Relaxed structures from a DFT study of N on O's site near the interface of amorphous HfO2 on amorphous In3GaZn2O8

They can include metastable forms and reference structures, such as a clean host or a free molecule. Learned potentials proposed many of the starting structures, and made any amorphous part.

A periodic cell (Ga20Hf80In60NO319Zn40, charge +2, net moment 1 μB), relaxed in HSE06:
520
Lattice="11 11 0 -11 11 0 0 0 26.6804" pbc="T T T"
O -5.814 14.345 0.074
In 1.71 9.259 0.254
O 4.324 16.775 0.322
In 1.716 20.243 0.268
O 4.309 5.86 0.351
O -5.98 10.995 0.539
O 5.042 11.03 0.523
Ga 0.832 4.094 0.727
O -7.526 8.285 0.726
O 3.468 8.322 0.738
Ga 0.805 15.072 0.744
In -1.383 1.846 0.927
O -0.481 5.413 0.914
O -0.527 16.381 0.921
In -1.366 12.818 0.95
O 0.411 7.786 1.109
Zn 5.039 12.886 1.084
O 0.437 18.747 1.091
Zn -6.058 12.791 1.198
O -3.999 5.335 1.409
Zn -4.104 7.431 1.427
Zn 6.912 7.448 1.438
O -3.961 16.379 1.431
O -3.589 9.668 1.47
O 7.414 9.668 1.464
O -2.14 7.358 1.589
O -2.126 18.381 1.593
In -1.398 9.402 1.782
In -1.406 20.418 1.79
O 0.561 2.628 1.873
O 0.692 10.213 1.895
In 1.889 11.943 1.93
O 0.576 13.579 1.903
O 0.667 21.18 1.9
O 1.924 5.021 2.039
In -6.19 9.513 1.986
In 4.842 9.537 1.967
In -9.196 11.938 2.002
Zn -5.247 15.104 2.05
O 1.921 16.046 1.959
In 3.644 6.555 2.143
In 3.646 17.52 2.101
Zn -3.809 11.44 2.246
Zn 7.198 11.433 2.248
In -2.138 5.286 2.307
Ga 0.72 6.455 2.374
O 3.545 13.154 2.414
Zn 5.902 15.133 2.383
In -2.127 16.271 2.378
Ga 0.717 17.44 2.394
O -1.772 11.401 2.464
O 9.216 11.432 2.461
O -4.577 13.281 2.465
O 6.41 13.29 2.503
O -7.515 13.09 2.576
O -1.881 3.232 2.738
O -5.636 7.626 2.763
O 5.37 7.643 2.775
O -1.843 14.213 2.789
O 3.104 10.419 2.932
O -7.942 10.379 2.953
Zn 3.008 14.819 3.248
Zn 3.022 3.817 3.329
O 2.082 7.347 3.289
O 2.104 18.326 3.27
O 4.61 5.006 3.378
O 4.598 16.03 3.429
O -5.282 10.731 3.546
O 5.771 10.722 3.542
O -0.467 5.864 3.651
In 1.521 9.258 3.685
O -0.523 16.986 3.661
In 1.499 20.205 3.718
Zn 4.216 11.867 3.824
In -0.052 3.508 3.898
O -0.746 9.078 3.878
Zn 7.727 13.44 3.948
Zn -3.334 13.485 3.926
O -0.762 20.13 3.906
Zn -6.896 11.755 3.955
In -0.015 14.328 3.991
O 0.605 1.358 4.137
O -3.056 5.62 4.241
O 0.649 12.258 4.299
O -3.096 16.638 4.293
In -1.079 11.113 4.498
In 9.928 11.16 4.494
In 5.797 6.518 4.609
In -5.243 6.57 4.651
In -1.755 7.365 4.655
O 1.836 14.942 4.744
In -1.781 18.412 4.662
O -3.709 8.076 4.816
O 1.868 3.757 4.934
O 7.252 8.09 4.879
O -3.01 11.689 4.892
O 7.998 11.693 4.938
In -4.366 9.91 5.245
In 6.63 9.943 5.306
O 3.467 12.319 5.488
O -1.126 3.66 5.655
O 3.838 6.878 5.673
O 1.848 9.294 5.739
O -7.672 12.094 5.692
O -3.903 14.122 5.689
O 7.097 14.108 5.683
O -1.176 14.671 5.664
O 3.826 17.831 5.665
O -9.18 9.187 5.755
Ga -2.879 4.655 5.852
Ga -2.862 15.65 5.879
In 1.399 1.628 6.024
O -6.274 9.589 6.2
In 1.528 12.088 6.231
In 2.597 16.205 6.19
In 2.633 5.249 6.258
O -4.654 5.526 6.342
O 4.746 9.701 6.326
O -4.698 16.52 6.393
O -1.076 7.884 6.536
Ga -7.686 8.37 6.518
Ga 3.353 8.462 6.498
O -0.378 11.014 6.526
O 10.736 11.155 6.473
O -1.142 18.915 6.56
Ga -6.643 11.259 6.935
Ga 4.269 11.413 6.884
In -3.318 12.408 6.885
In 7.634 12.439 6.945
Zn -5.447 14.594 6.889
Zn 5.527 14.614 6.873
Zn 0.266 20.213 6.9
Zn 0.312 9.158 6.962
O -3.577 10.34 7.127
O 7.458 10.373 7.191
O -5.392 12.544 7.278
O 5.576 12.58 7.379
O 1.006 16.444 7.441
O 3.878 4.253 7.517
O -2.165 5.303 7.45
O 1.048 5.488 7.507
O 3.837 15.244 7.49
O -2.211 16.248 7.527
In -0.428 3.994 7.7
In -0.402 14.921 7.657
Ga -1.835 7.039 7.941
O 2.755 11.292 7.89
O 0.853 13.201 7.917
Ga -1.882 18.007 7.935
O 0.951 2.223 7.955
O -1.889 2.322 8.054
Zn 6.143 6.323 8.05
O -1.937 13.278 8.115
Zn -4.626 6.078 8.156
O 2.716 19.016 8.231
O 2.885 8.079 8.251
In 10.296 11.593 8.545
In -0.627 11.556 8.584
O -3.437 7.574 8.725
O 7.508 7.582 8.713
N -7.137 10.644 8.668
O 0.566 9.732 8.843
O 6.346 15.096 8.792
O 0.396 20.767 8.813
O -4.739 14.727 8.935
Zn 1.447 17.631 8.918
Zn 1.491 6.726 8.99
In 7.02 9.698 9.077
In -3.794 9.758 9.056
O -0.582 7.004 9.296
Zn -5.366 12.709 9.326
O -0.609 18.015 9.279
O -6.056 10.659 9.44
Zn 5.428 12.349 9.395
Zn 2.157 12.924 9.351
Zn 2.009 2.013 9.54
In 2.684 9.804 9.489
In 4.306 15.483 9.528
In 4.288 4.425 9.583
O 5.015 10.416 9.566
In -2.979 3.378 9.746
In -8.675 9.588 9.7
O -1.823 9.998 9.74
O 9.012 10.059 9.748
O -3.695 11.902 9.695
O 7.301 12.268 9.692
In -2.875 14.458 9.709
O -0.956 4.231 9.803
O -5.723 6.416 9.818
O 5.284 6.36 9.777
O -0.876 15.237 9.794
O -7.068 13.398 9.879
O 3.998 13.476 9.883
O 2.647 16.678 10.249
O 2.667 5.635 10.255
Ga -0.421 8.779 10.263
Ga -0.604 19.793 10.265
O -0.594 1.23 10.507
O -0.524 12.19 10.531
O 1.322 7.97 10.733
O 2.346 11.447 10.728
Ga -1.201 5.912 10.792
O -8.797 11.432 10.754
Ga -1.168 16.908 10.779
O 1.22 19.052 10.753
In -3.977 7.091 10.937
O -4.498 9.108 10.943
In 7.011 7.04 10.95
In 3.779 7.168 11.112
O 6.617 9.048 11.126
O -2.964 16.258 11.117
O 1.621 2.976 11.244
O -2.993 5.282 11.152
O 1.674 13.964 11.193
In 3.816 18.146 11.167
O -1.86 7.674 11.336
In -2.406 11.566 11.268
In 8.501 11.608 11.252
O -1.861 18.654 11.326
O -7.406 9.138 11.458
O 3.575 9.131 11.495
Ga 5.16 10.129 11.542
In -0.425 3.045 11.633
In -0.36 14.016 11.595
Ga -5.847 10.119 11.666
O -2.493 13.695 11.68
O -2.517 2.72 11.767
Zn -10.317 11.388 11.897
Zn 0.813 11.378 11.88
In -7.444 12.89 11.929
In 3.576 12.931 11.917
O 4.047 4.048 12.081
In 2.034 4.796 12.137
O -0.156 9.679 12.103
O 4.06 15.097 12.095
In 2.042 15.787 12.112
O -0.26 20.69 12.114
O -0.132 5.23 12.179
O -5.588 11.882 12.221
O 5.424 11.887 12.212
O -0.12 16.234 12.171
O 5.414 6.724 12.493
O -5.544 6.767 12.542
In 1.344 8.308 12.799
In 1.25 19.306 12.833
Zn -2.962 4.241 12.905
Zn -2.953 15.175 12.878
O -2.983 10.639 12.986
O 8.01 10.695 13.002
In -1.835 8.788 13.109
O 2.615 17.624 13.132
In -1.933 19.803 13.094
O -0.207 1.534 13.186
O 2.631 6.592 13.166
O -0.192 12.512 13.161
Ga 4.982 5.079 13.251
Ga 4.995 16.11 13.27
O 2.602 11.997 13.537
O -5.801 9.832 13.649
O 5.19 9.852 13.648
O -8.385 11.998 13.568
O -4.603 15.074 13.775
O 6.394 15.097 13.804
O -0.281 7.478 13.869
O 1.234 14.929 13.942
O -0.357 18.469 13.87
O 1.235 3.932 13.962
Zn -5.104 8.025 14.027
Zn 5.845 8.037 13.954
O 7.699 7.714 14.083
O -3.245 7.758 14.121
Hf -4.628 11.411 14.235
Hf 6.354 11.415 14.212
Zn 3.372 10.374 14.338
O -1.801 4.584 14.421
Hf -0.03 5.57 14.395
Zn -7.641 10.37 14.364
O -1.805 15.546 14.396
Hf -0.051 16.556 14.375
O 2.224 19.768 14.646
Hf 1.199 2.031 14.704
O 2.253 8.759 14.655
Zn -1.183 11.734 14.745
Hf 1.203 13.032 14.688
Zn 9.8 11.742 14.757
O 4.332 5.295 14.984
O 4.323 16.323 14.996
O -5.787 12.916 15.088
O 5.207 12.93 15.09
Hf 3.143 6.992 15.355
O 0.513 10.947 15.387
O -10.49 10.958 15.397
O 8.074 11.441 15.387
O -2.914 11.45 15.374
Hf 3.128 18.006 15.353
Zn -2.702 6.723 15.594
Zn -2.726 17.726 15.577
O -0.537 2.447 15.69
O -6.115 7.993 15.68
O 4.902 7.971 15.663
O -0.534 13.442 15.676
O 1.492 5.908 15.83
Hf -5.173 14.895 15.763
Hf 5.826 14.9 15.777
O 1.472 16.921 15.8
O -5.132 10.758 16.17
O 5.857 10.763 16.174
O -8.524 13.383 16.238
O 2.47 13.388 16.225
O -1.013 16.936 16.241
O -0.99 5.949 16.262
O -7.877 10.717 16.304
O 3.123 10.725 16.288
O -4.042 5.451 16.39
O -3.514 13.795 16.371
O 7.484 13.805 16.383
Hf -1.75 14.856 16.443
O -4.045 16.44 16.384
Hf -1.748 3.865 16.451
Hf -9.632 9.739 16.703
Hf 1.383 9.734 16.687
Hf 4.346 12.218 16.847
Hf -6.654 12.22 16.856
O -3.361 7.94 17.074
O 7.641 7.941 17.064
Hf -5.187 8.936 17.22
Hf 5.81 8.936 17.2
O 2.491 7.833 17.261
Hf -3.21 11.92 17.321
Hf 7.786 11.92 17.321
O -6.311 14.386 17.336
O 4.668 14.398 17.34
O 2.476 18.834 17.25
O -0.198 8.294 17.384
O -0.209 19.288 17.381
O 0.14 4.123 17.609
O 0.138 15.126 17.596
Hf 0.638 17.411 17.639
Hf 0.655 6.424 17.658
O -1.527 10.693 17.663
O 9.476 10.693 17.67
Hf 2.012 3.321 17.92
Hf 2.018 14.323 17.911
O -1.755 2.088 18.245
O -2.365 4.662 18.224
O -1.755 13.09 18.233
O -2.369 15.657 18.219
Hf -1.953 8.815 18.347
O -5.049 12.273 18.325
O 5.945 12.274 18.32
Hf -1.961 19.816 18.348
Hf -3.917 6.027 18.359
O -5.691 7.395 18.438
O 5.31 7.391 18.427
Hf -3.922 17.023 18.353
O -6.499 9.904 18.532
O 4.499 9.896 18.527
O -3.776 10.033 18.521
O 7.221 10.031 18.514
O -9.709 10.679 18.485
O 1.294 10.679 18.474
O 2.193 5.185 18.718
O -7.63 12.901 18.686
O 3.364 12.895 18.675
O 2.179 16.195 18.701
O 0.902 2.139 19.131
O 0.898 13.143 19.117
Hf -0.515 0.576 19.238
Hf -0.509 11.576 19.226
O -5.024 15.816 19.337
O 5.981 15.814 19.334
Hf -0.946 3.687 19.443
Hf 3.635 8.149 19.408
Hf -7.37 8.158 19.416
Hf 5.242 14.001 19.448
Hf -0.947 14.69 19.436
O -0.304 5.887 19.511
O -2.644 7.196 19.5
Hf -5.755 14.002 19.459
O -0.313 16.894 19.503
O -2.656 18.195 19.498
O 1.518 7.727 19.748
O 1.519 18.739 19.757
O -0.977 9.499 19.997
Hf -5.103 10.706 20.038
Hf 5.897 10.704 20.03
O -0.982 20.502 20.001
Hf -8.496 11.691 20.102
Hf 2.502 11.684 20.089
O 6.826 13.446 20.51
O -4.171 13.452 20.519
Hf 1.539 5.788 20.643
Hf 1.532 16.797 20.634
O -1.163 1.953 20.707
O -2.279 4.511 20.738
O 3.632 6.569 20.681
O 2.722 9.723 20.746
O -6.478 12.043 20.736
O 4.517 12.041 20.723
O -1.163 12.952 20.693
O -2.279 15.511 20.739
O 3.631 17.563 20.658
O -8.278 9.731 20.753
O -5.93 9.035 20.912
O 5.074 9.034 20.907
O 0.496 3.999 21.033
O -10.357 11.201 21.008
O 0.642 11.196 20.997
O 0.49 15.004 21.026
Hf -1.691 6.352 21.144
Hf -1.699 17.356 21.14
Hf 0.716 9.083 21.19
O -6.688 14.693 21.177
O 4.303 14.694 21.152
Hf 0.711 20.089 21.196
O -3.673 10.648 21.383
O 7.327 10.647 21.376
O -8.688 12.934 21.733
O 2.302 12.934 21.713
O 0.12 6.985 21.883
O 0.106 17.994 21.88
Hf -3.515 14.504 22.003
Hf 7.479 14.5 21.994
Hf 0.328 2.157 22.081
O -2.958 7.614 22.094
Hf 0.32 13.157 22.072
O -2.955 18.625 22.098
Hf 4.391 16.498 22.236
Hf 4.388 5.489 22.256
O -4.592 5.22 22.389
O -4.594 16.223 22.395
O 2.259 5.622 22.547
O 2.253 16.648 22.534
Hf -7.1 9.147 22.607
Hf 3.909 9.146 22.599
Hf -2.779 9.524 22.651
Hf 8.222 9.541 22.66
Hf -6.838 13.153 22.679
Hf 4.152 13.157 22.651
O 1.974 8.559 22.82
O -0.764 9.403 22.79
O 1.964 19.567 22.823
O -0.766 20.42 22.8
O -2.144 5.378 23.08
O -6.796 11.04 23.137
O 4.204 11.042 23.12
O -2.157 16.377 23.086
O -2.113 2.63 23.274
O -6.203 7.381 23.275
O 4.823 7.387 23.284
O -4.796 13.36 23.271
O 6.19 13.37 23.258
O -2.093 13.622 23.264
O 4.03 15.053 23.634
O 0.62 0.689 23.733
O 0.597 11.686 23.714
O -6.933 15.046 23.682
O 0.427 3.255 23.812
Hf -3.739 6.597 23.799
Hf 1.357 6.867 23.82
O 0.427 14.26 23.81
Hf -3.757 17.611 23.785
Hf 1.343 17.875 23.823
O -2.376 10.909 24.236
O -3.712 8.659 24.254
O 7.29 8.664 24.257
O 8.622 10.927 24.25
Hf -1.282 4.217 24.538
Hf -1.278 15.213 24.535
O -7.764 12.832 24.601
O 3.208 12.837 24.561
Hf -0.481 10.254 24.679
Hf -3.439 12.688 24.66
Hf 7.532 12.712 24.667
Hf -0.479 21.264 24.692
O -0.064 5.92 24.903
O -7.27 9.198 24.853
O 3.729 9.219 24.852
O 6.136 11.202 24.933
O -0.083 16.923 24.907
O -5.247 5.811 24.994
O 5.739 5.81 25.02
O 2.821 6.314 25.044
O -4.87 11.215 24.963
O 2.804 17.307 25.04
O 0.588 8.511 25.237
O 0.589 19.521 25.24
Hf 1.179 1.919 25.268
Hf -6.884 11.107 25.281
Hf 4.128 11.132 25.261
Hf 1.168 12.906 25.255
O -2.959 3.512 25.488
O -2.584 6.265 25.486
O -2.985 14.508 25.46
O -2.611 17.264 25.493
Hf 3.873 4.394 25.649
Hf -6.514 7.393 25.593
Hf 4.486 7.431 25.608
Hf 3.83 15.342 25.599
Hf -3.704 9.891 26.068
Hf 7.301 9.905 26.061
O -0.157 0.597 26.194
O -0.408 3.145 26.19
O -1.7 9.155 26.217
O -0.148 11.57 26.185
O -0.424 14.121 26.195
O -1.697 20.162 26.219
O 2.162 3.564 26.258
Zn -4.245 4.699 26.286
Hf -0.967 7.125 26.343
O 2.144 14.518 26.275
Zn -4.088 15.844 26.273
O 5.259 14.207 26.405
Hf -0.971 18.122 26.372
O -4.95 8.302 26.536
O 6.054 8.318 26.543
O -8.631 11.307 26.536
O 2.377 11.31 26.503
O -3.035 11.958 26.617
O 7.935 11.972 26.63
